Calculated properties

r2SCAN predicts that SrMgGeO₄ in Pnma has a net moment of 0.00 μB/atom. r²SCAN+rVV10 gives Ge₃S₄F₄ in P4̄ a net moment of 0.00 μB/atom. r2SCAN gives SnNbS2 in P3m1 a net moment of 0.01 μB/atom. r²SCAN+rVV10 gives GdZnPO in R3̄m a net moment of 0.00 μB/atom. r²SCAN+rVV10 gives half-Heusler LiInGe a net moment of 0.00 μB/atom. r2SCAN gives Ba₂Be₄Al₂O₉ in P3 a net moment of 0.00 μB/atom. r²SCAN+rVV10 predicts that BeGa₂Br₄ in P2₁2₁2₁ has a net moment of 0.00 μB/atom. PBE predicts that CsTa₂CP₂ in P4/mmm has a net moment of 0.00 μB/atom. r²SCAN+rVV10 gives CsCaPO₄ (cesium calcium phosphate) in I4̄ a net moment of 0.00 μB/atom. r2SCAN gives K₄O(SO₄) in I4̄ a net moment of 0.00 μB/atom. PBE gives BaY2Ga6 in P6/mmm a net moment of 0.00 μB/atom. r²SCAN+rVV10 predicts that Si(HPO₃)₂ in P3̄ has a net moment of 0.00 μB/atom.